Simulation summary

DFT-r2SCAN run on InAu6Cu (space group #38) finished: Cu 3d PDOS at EF (states/eV/Cu atom) = 0.098, Au 5d PDOS at EF (states/eV/Au atom) = 0.089, In 5s PDOS at EF (states/eV/In atom) = 0.12, In 5p PDOS at EF (states/eV/In atom) = 0.43
DFT-r2SCAN run on Mg6Ca2Ge3 (space group #189) finished: Ca 3d PDOS at EF (states/eV/Ca atom) = 0.37, Ge 4s PDOS at EF (states/eV/Ge atom) = 0.016, Ge 4p PDOS at EF (states/eV/Ge atom) = 0.31
DFT-r2SCAN run on PtRh6Ni8 (space group #2) finished: Ni 3d PDOS at EF (states/eV/Ni atom) = 1.00, Rh 4d PDOS at EF (states/eV/Rh atom) = 0.94, Pt 5d PDOS at EF (states/eV/Pt atom) = 0.62
DFT-r2SCAN run on Ir7Nd2 (space group #166) finished: Nd 5d PDOS at EF (states/eV/Nd atom) = 0.28, Ir 5d PDOS at EF (states/eV/Ir atom) = 0.92